Simulation summary

r2SCAN meta-GGA run on FePdPt2Ni4 (P-4m2, tetragonal) finished: density of states within about 0.4 eV of the Fermi level = 0.859 states/eV per atom, spin polarisation near the Fermi level = -66.66 %, largest spin moment on one atom = 3.264 μB